A substitutional titanium impurity at the silicon site (Ti_{Si}) in 4H-CSi (No. 186) (4H phase, silicon k position, uncharged) was studied in PBEsol (remark: from a small supercell, whose images affect the defect strongly), where its on-site IFC of Ti (softest axis) equals 20.1 eV/Å², its Ti self-force constant in the principal direction of intermediate stiffness equals 24.6 eV/Å² and its Ti self-force constant along the stiffest principal axis equals 24.6 eV/Å².
Interstitial titanium (Ti_{i}) in diamond cubic Si (No. 227) (+1 charge state with 3 unpaired e⁻) was studied in HSE06, where its on-site IFC of Ti (isotropic) equals 12.3 eV/Å².
Within HSE06, Ti on In's site in zinc-blende InAs (F-43m) (charge +1) is found to have an on-site IFC of Ti (isotropic) of 11.1 eV/Å².
Ti on Ga's site in ZnInGaO4 (R3m) (ordered model, charge +1) was studied in r2SCAN, where its on-site IFC of Ti (softest axis) equals 20.3 eV/Å², its Ti self-force constant in the principal direction of intermediate stiffness equals 31.5 eV/Å² and its Ti self-force constant along the stiffest principal axis equals 31.5 eV/Å².
A substitutional titanium atom (Ti_{C}) in diamond (C) (electrically neutral) was studied in r2SCAN, where its on-site IFC of Ti (softest axis) equals 18.7 eV/Å², its Ti self-force constant in the principal direction of intermediate stiffness equals 59.3 eV/Å² and its Ti self-force constant along the stiffest principal axis equals 59.3 eV/Å².
Ti on Ga's site in wurtzite GaN (P63mc) (charge +1) was studied in PBEsol (remark: from a small supercell, whose images affect the defect strongly), where its on-site IFC of Ti (softest axis) equals 24.3 eV/Å², its Ti self-force constant in the principal direction of intermediate stiffness equals 27.1 eV/Å² and its Ti self-force constant along the stiffest principal axis equals 27.1 eV/Å².